With r2SCAN with HSE06 band edges, we obtain for F on O's site in CuMgVO4 (Cmcm) (site 8g at 0.25 0.02 0.25) (remark: further charges may be stable) a luminescence band width at 300 K for capture of a hole by the defect with charge 0 of 0.46 eV. Calculations on v_S in Cu2MgSiSe3S (No. 8) with r2SCAN with HSE06 band edges yield a no-phonon line energy for electron trapping by the defect in charge state +2 of 1.27 eV, a relaxation energy for electron capture in charge state +2 of 0.23 eV, a mean phonon energy Eph for capture of an electron by the +2 charge state of 31 meV, a lower bound on the HR factor for electron capture at charge +2 of 7.2, a classical activation energy for non-radiative electron capture by a centre of charge +2 of 1.21 eV and a peak emission energy Eem for electron capture at charge +2 (if radiative) of 1.04 eV. With r2SCAN with HSE06 band edges, we obtain for v_La in lanthanum tantalum oxide LaTa3O9 (No. 11) (remark: By its imaginary polar vibration the perfect crystal would distort at 0 K, and these numbers are for the undistorted form) a full width at half maximum of the emission band at 300 K for electron capture at charge -2 of 0.74 eV. With r2SCAN, we obtain for the (102) surface plane of Sc-Pd-Cu compound Sc2PdCu (No. 123) (outermost layer Sc2PdCu, subsurface Sc2PdCu) an electron work function of 3.54 eV. With r2SCAN with HSE06 band edges, we obtain for N_O in K2Zn(H2P2O7)2·2H2O (No. 2) (Wyckoff 2i, at 0.24 0.49 0.83 in direct coordinates) a transition level ε(0/-) measured from the VBM of 2.61 eV and a transition level ε(0/-) measured down from the CBM of 4.53 eV. Calculations on a C_Al-Ca_Al pair in alpha-Al2O3 with r2SCAN yield a pair binding energy (isolated defects minus complex) for (C_Al-Ca_Al)^3+ from C_Al^2+ + Ca_Al^+ of 0.59 eV, a pair binding energy (isolated defects minus complex) for (C_Al-Ca_Al)^+ from C_Al^+ + Ca_Al^0 of 1.08 eV, a pair binding energy (isolated defects minus complex) for (C_Al-Ca_Al)^0 from C_Al^+ + Ca_Al^- of 1.14 eV, a pair binding energy (isolated defects minus complex) for (C_Al-Ca_Al)^- from C_Al^0 + Ca_Al^- of 0.60 eV and a pair binding energy (isolated defects minus complex) for (C_Al-Ca_Al)^2- from C_Al^- + Ca_Al^- of 0.35 eV. With r2SCAN, we obtain for the (10-10) surface of YMgCu2 (P63/mmc) (ending in YCu2 over YCu2) an electron work function of 3.35 eV. Calculations on F_O in fluoborite (Mg3(BO3)F3) with r2SCAN with HSE06 band edges yield a luminescence band width at 300 K for capture of a hole by the defect with charge -1 of 1.13 eV.